Computed values

r²SCAN+rVV10 gives ZrAsF (#3) a magnetization M of 0.0 Bohr magnetons per atom.
r²SCAN gives NaIn3 (#62) a magnetization M of 0.0 Bohr magnetons per atom.
r²SCAN gives CaSi2Sb (#4) a magnetization M of 0.0 Bohr magnetons per atom.
r²SCAN gives Sc3N (P63/mmc) a magnetization M of 0.4 Bohr magnetons per atom.
r²SCAN gives Ca2PtP4 (#14) a magnetization M of 0.0 Bohr magnetons per atom.
r²SCAN+rVV10 predicts that BiPtO4 (Pbcn) has a magnetization M of 0.0 Bohr magnetons per atom.
r²SCAN predicts that Ga2O3 (Fddd) has a magnetization M of 0.0 Bohr magnetons per atom.
r²SCAN+U gives Cr(OH)Cl2 (#15) a magnetization M of 0.6 Bohr magnetons per atom.
r²SCAN gives Hf3V2O8 (#10) a magnetization M of 0.0 Bohr magnetons per atom.
r²SCAN gives SrCu2Sn2Bi4 (#65) a magnetization M of 0.0 Bohr magnetons per atom.
r²SCAN gives Ti4Fe2Ru7Al (#166) a magnetization M of 0.0 Bohr magnetons per atom.
r²SCAN+rVV10 gives cadmium telluride (#136) a magnetization M of 0.0 Bohr magnetons per atom.
r²SCAN+rVV10 gives ZrSe4 (P-3m1) a magnetization M of 0.0 Bohr magnetons per atom.
r²SCAN predicts that Sr4TaV3O12 (Im-3m) (remark: the magnetic order is undecided) has a magnetization M of 0.0 Bohr magnetons per atom.
r²SCAN gives Hf2Se5 (P21/m) a magnetization M of 0.0 Bohr magnetons per atom.
r²SCAN gives strontium aluminosilicate (#81) a magnetization M of 0.0 Bohr magnetons per atom.
r²SCAN gives ZnAl2SnAs4 (I-42m) a magnetization M of 0.0 Bohr magnetons per atom.
r²SCAN gives Cu2MoO5 (#88) a magnetization M of 0.0 Bohr magnetons per atom.
r²SCAN predicts that Ta2MoO7 (#14) has a magnetization M of 0.0 Bohr magnetons per atom.
r²SCAN predicts that NbPO5 (P42) has a magnetization M of 0.0 Bohr magnetons per atom.
r²SCAN predicts that Sr7LaTi2V6O24 (R-3m) (remark: the magnetic order is undecided) has a magnetization M of 0.2 Bohr magnetons per atom.
r²SCAN predicts that CaFeTe2 (#166) has a magnetization M of 0.0 Bohr magnetons per atom.
r²SCAN gives ZrGe2N4 (#166) a magnetization M of 0.0 Bohr magnetons per atom.
r²SCAN+U+rVV10 gives Cu2CoSbO5 (#8) a magnetization M of 0.0 Bohr magnetons per atom.
r²SCAN predicts that AgZn2(PO4)2 (#14) has a magnetization M of 0.0 Bohr magnetons per atom.
r²SCAN predicts that ordered BiTe0.5Se2.5 (#2) has a magnetization M of 0.0 Bohr magnetons per atom.
r²SCAN+rVV10 predicts that V2MoS6 (P3m1) (remark: the magnetic order is undecided) has a magnetization M of 0.2 Bohr magnetons per atom.
HSE predicts that Fe2VO5 (#9) has a magnetization M of 0.0 Bohr magnetons per atom.
r²SCAN+rVV10 predicts that chromium tetraphosphide (#14) has a magnetization M of 0.5 Bohr magnetons per atom.
r²SCAN predicts that RaSnWO6 (#149) has a magnetization M of 0.0 Bohr magnetons per atom.
r²SCAN predicts that Nb3Tc (#225) has a magnetization M of 0.0 Bohr magnetons per atom.
r²SCAN predicts that CaAl5P3 (Pm) has a magnetization M of 0.0 Bohr magnetons per atom.